DFT results

We ran PBEsol on HSE06 geometries on interstitial Mn in Ge (lattice fixed at experiment, charge +2, spin S = 5/2, close to Td symmetry) and found that its total germanium spin population is 1.19 electrons and its total manganese spin population is 3.81 electrons.
We ran r²SCAN on AlSb (F-43m) with a substitutional silicon concentration of 1.1×10²¹ cm⁻³ (6.25% of the antimony sublattice) (neutral dopants in a periodic supercell, lattice constants fixed at the undoped r2SCAN+rVV10 values, without SOC) (remark: not checked against measurements) and found that its calculated forbidden energy gap of the dopant-free host is 1.469 eV.
We ran r2SCAN-D4//ωB97X-D3(BJ) on the gas-phase ion-pair formation e⁻ + VCpF → VF⁺ + Cp⁻ + e⁻ (remark: not checked against measurements) and found that its thermochemical threshold at 0 K is 10.40 eV.
When Mg/Mo co-substituted GaN in the layered hexagonal phase, kept flat, with cation-site fractions of 6.25% and 2.08%, respectively (stress-free, Ga44Mg3MoN48 SQS supercell, one configuration) is calculated with HSE06 on r2SCAN+rVV10 geometries (remark: not checked against measurements), the energy above the wurtzite phase is 415.0 meV per formula unit.